1. Hf5IrGa2 in Fmmm, substitutional Sc impurity at the Hf site (Sc_Hf) (6-fold site), 1-in-20 replacement: DFT-r2SCAN energy of substitution -0.02 eV
2. ordered Zr0.5Ti0.5As in P6_3mc, substitutional Mn impurity at the Ti site (Mn_Ti), 1-in-8 replacement: DFT-PBEsol energy of substitution 2.21 eV
3. NbS in P3m1, substitutional Mn impurity at the Nb site (Mn_Nb), 1-in-18 replacement: MACE-MPA-0 (machine-learned potential) energy of substitution 1.10 eV
4. Zr2CrIr2CuAl2 in P-4m2, substitutional Pt impurity at the Ir site (Pt_Ir) (site 2 of 2), 1-in-8 replacement: DFT-PBEsol energy of substitution -0.23 eV
5. c-In2O3, substitutional Rh impurity at the In site (Rh_In) (site 1 of 2), 1-in-16 replacement: DFT-PBEsol energy of substitution 2.29 eV
6. CaZnIn5 in P4/mmm, Na substituting for Ca, 1 in 4: r²SCAN+SOC (remark: doubtful: it includes the strain energy of another functional's geometry) energy of substitution 1.13 eV
7. PtIn2 in Fm-3m, Mn substituting for Pt, 1 in 8: DFT (LDA) (remark: doubtful: it includes the strain energy of another functional's geometry) energy of substitution 2.86 eV
8. HfZr3O in R-3m, F substituting for O, 1 in 7: r²SCAN+D3(BJ) energy of substitution 2.05 eV
9. Ta3W3Mo in Cm, substitutional Re impurity at the W site (Re_W) (site 1 of 3), 1-in-12 replacement: SG4 (remark: doubtful: it includes the strain energy of another functional's geometry) energy of substitution -0.32 eV
10. cubic double perovskite Sr2AlNbO6, substitutional Pd impurity at the Nb site (Pd_Nb), 1-in-4 replacement: DFT-r2SCAN energy of substitution 10.73 eV
11. Ag2W2O7 in P-1, substitutional vanadium impurity at the W site (5-fold site), 1-in-8 replacement: vdW-DF2 (remark: doubtful: it includes the strain energy of another functional's geometry) energy of substitution 0.90 eV
12. AgZn2AlO4 in I-42m, substitutional F impurity at the O site (F_O), 1-in-20 replacement: SevenNet-0 (machine-learned potential) energy of substitution -0.37 eV
13. Mg3V2O8 in Cmce, substitutional As impurity at the Mg site (As_Mg) (site 1 of 2), 1-in-6 replacement: DFT-r2SCAN (remark: doubtful: it includes the strain energy of another functional's geometry) energy of substitution 6.33 eV
14. 4H-SnS2, substitutional Bi impurity at the S site (Bi_S) (site 2 of 2), 1-in-16 replacement: HSE06+D3(BJ) energy of substitution 2.52 eV
15. Cu3VSe2Te2 in Cmm2, substitutional Bi impurity at the Te site (Bi_Te), 1-in-8 replacement: PET-OMat-S (machine-learned potential) energy of substitution 1.53 eV
16. Mg3Zr2Ga3 in Pmmm, substitutional Li impurity at the Mg site (Li_Mg) (site 1 of 3), 1-in-12 replacement: r²SCAN-L (remark: doubtful: it includes the strain energy of another functional's geometry) energy of substitution -0.06 eV